With DD-RSH-CAM, we obtain for chromium in an interstitial position (Cr_i) in GaP a distance from the Cr atom to its nearest neighbour, P (charge +2) of 2.38 Å, a distance from the Cr atom to its nearest neighbour, P (charge +1) of 2.43 Å and a distance from the Cr atom to its nearest neighbour, P (charge 0) of 2.42 Å.